1. 2H-MoTe2 (P63/mmc) containing 1.6×10²¹ cm⁻³ substitutional Ta_Mo defects (12.5% of Mo sites), bulk layered structure, periodically repeated neutral impurities, r2SCAN+rVV10 lattice of the pure host, spin-orbit coupling not included: TASK on r2SCAN+rVV10 geometries (remark: not checked against measurements; the band is ill-defined at some k-points) spectral weight of the band crossing EF after unfolding 69 %, Ta character of the band at the Fermi surface 11 %, projected weight of the undoped band on the atom to be replaced, at the Fermi surface 10 %
2. InGaZnO4 (R3m) with W on 11.1% of the Ga sites (1.4×10²¹ cm⁻³), crystal with Ga and Zn in separate layers, periodic array of neutral dopants, at the undoped r2SCAN lattice, site symmetry m, no spin-orbit coupling: TASK on r2SCAN geometries (remark: not checked against measurements; another form is close in energy, and other methods may prefer it) spectral weight of the band crossing EF after unfolding 73 %, W character of the band at the Fermi surface 14 %, projected weight of the undoped band on the atom to be replaced, at the Fermi surface 2.1 %